Calculated properties

Q: What does BEEF-vdW on rev-vdW-DF2 geometries give for an ordered monolayer of the thiol C4H10S (R-SH → RS* + ½ H2, R = butyl) on pristine (110) face of NiAl (1-molecule cell, 4.33 molecules/nm²) (remark: not checked against measurements)?
A: The per-molecule reaction energy ΔE_r (from the uncoated surface and gaseous reactant, ΔE_r < 0 favorable) is -1.01 eV and the substrate work function before coating is 4.93 eV.

Task: estimate the r2SCAN+rVV10 on rev-vdW-DF2 geometries result for an ordered monolayer of the amine C4H11N (R-NH2 → RNH2*, R = butyl) on rutile SnO2, clean (110) surface (1-molecule cell, 2.33 molecules/nm²) (remark: not checked against measurements; sensitive to the slab's thickness).
Answer: per-molecule reaction energy ΔE_r (from the uncoated surface and gaseous reactant, ΔE_r < 0 favorable) -2.33 eV

Task: estimate the optB88-vdW on rev-vdW-DF2 geometries result for an ordered monolayer of the phosphonic acid C12H11O3P (R-PO(OH)2 → RPO3H* + ½ H2, R = biphenyl-4-yl) on bare Ta(110) surface (2-molecule cell, 5.21 molecules/nm²) (remark: not checked against measurements; a proton has passed between the heads, so the equation gives their average form).
Answer: per-molecule reaction energy ΔE_r (from the uncoated surface and gaseous reactant, ΔE_r < 0 favorable) -3.50 eV

Q: What does r2SCAN+rVV10 on rev-vdW-DF2 geometries give for an ordered monolayer of the amine C12H27N (R-NH2 → RNH2*, R = dodecyl) on bare β-Ga2O3(010) (2.91 molecules per nm², 2 per cell) (remark: not checked against measurements; the uncoated surface has a lower, rebuilt form; includes a rearrangement of the surface)?
A: The per-molecule reaction energy ΔE_r (from the uncoated surface and gaseous reactant, ΔE_r < 0 favorable) is -2.73 eV.

Q: What does BEEF-vdW on rev-vdW-DF2 geometries give for an ordered monolayer of the alcohol C12H26O (R-OH → RO* + H*, R = dodecyl, H* on a surface anion) on pristine (001) facet of monoclinic-phase ZrO2 (2-molecule cell, 2.48 molecules/nm²) (remark: not checked against measurements; the surface may rebuild to a lower form; includes a rearrangement of the surface)?
A: The per-molecule reaction energy ΔE_r (from the uncoated surface and gaseous reactant, ΔE_r < 0 favorable) is -2.22 eV.

Task: estimate the r2SCAN+rVV10 on rev-vdW-DF2 geometries result for an ordered monolayer of the carboxylic acid C9H18O2 (R-COOH → RCOO* + H*, R = octyl, H* on a surface anion) on rutile TiO2, clean (110) surface (2-molecule cell, 3.49 molecules/nm²) (remark: not checked against measurements; sensitive to the slab's thickness).
Answer: per-molecule reaction energy ΔE_r (from the uncoated surface and gaseous reactant, ΔE_r < 0 favorable) -2.36 eV

Q: What does r2SCAN+rVV10 on rev-vdW-DF2 geometries give for an ordered monolayer of the alcohol C10H5F17O (R-OH → RO* + ½ H2, R = 1H,1H,2H,2H-perfluorodecyl) on bare Au(111) surface (1-molecule cell, 2.29 molecules/nm²) (remark: not checked against measurements; without the herringbone reconstruction)?
A: The per-molecule reaction energy ΔE_r (from the uncoated surface and gaseous reactant, ΔE_r < 0 favorable) is -0.06 eV and the substrate work function before coating is 5.29 eV.

Task: estimate the BEEF-vdW on rev-vdW-DF2 geometries result for an ordered monolayer of the carboxylic acid C13H23F3O2 (R-COOH → RCOO* + ½ H2, R = 12,12,12-trifluorododecyl) on bare Cu(100) (3.94 molecules per nm², 1 per cell) (remark: not checked against measurements).
Answer: per-molecule reaction energy ΔE_r (from the uncoated surface and gaseous reactant, ΔE_r < 0 favorable) -1.40 eV and substrate work function before coating 4.73 eV

Task: estimate the optB88-vdW on rev-vdW-DF2 geometries result for an ordered monolayer of the sulfonic acid C8H18O3S (R-SO3H → RSO3* + ½ H2, R = octyl) on bare Ir(111) surface (1-molecule cell, 3.93 molecules/nm²) (remark: not checked against measurements; a thicker slab probably binds a little more strongly).
Answer: per-molecule reaction energy ΔE_r (from the uncoated surface and gaseous reactant, ΔE_r < 0 favorable) -1.91 eV

Task: estimate the BEEF-vdW on rev-vdW-DF2 geometries result for an ordered monolayer of the alkyne C20H38 (R-C≡CH → RCC* + ½ H2, R = octadecyl) on pristine (110) face of RuAl (2-molecule cell, 5.32 molecules/nm²) (remark: not checked against measurements; r2SCAN+rVV10's magnetism here may be an artefact).
Answer: per-molecule reaction energy ΔE_r (from the uncoated surface and gaseous reactant, ΔE_r < 0 favorable) -2.66 eV and substrate work function before coating 4.91 eV

Q: What does optB88-vdW on rev-vdW-DF2 geometries give for an ordered monolayer of the thiol C12H23F3S (R-SH → RS* + ½ H2, R = 12,12,12-trifluorododecyl) on bare Pt(111) surface (2-molecule cell, 4.28 molecules/nm²) (remark: not checked against measurements)?
A: The per-molecule reaction energy ΔE_r (from the uncoated surface and gaseous reactant, ΔE_r < 0 favorable) is -2.87 eV.

Q: What does rev-vdW-DF2 give for an ordered monolayer of the thiol C11H25NS (R-SH → RS* + H*, R = 11-aminoundecyl, H* on a surface anion) on pristine (10-10) face of GaN (2-molecule cell, 4.06 molecules/nm²) (remark: not checked against measurements)?
A: The per-molecule reaction energy ΔE_r (from the uncoated surface and gaseous reactant, ΔE_r < 0 favorable) is -3.68 eV and the grafting energy per unit area from the vapour onto the ungrafted surface (negative = favourable) is -14.9 eV/nm².